Simulation summary

Formula; Symmetry; System; Method; Work function [eV]
HfZrAg(110) surface; #107; 4.5 Å film; rev-vdW-DF2; 4.01
Fe₃As(101̄0) surface; #194; 13.0 Å film; mBEEF; 4.55
ZrTiSiGe; Pm; (010) surface, 16.6 Å film; r²SCAN; 3.71
InAl₈(001) surface; #139; 8.0 Å film; r²SCAN+SOC; 4.32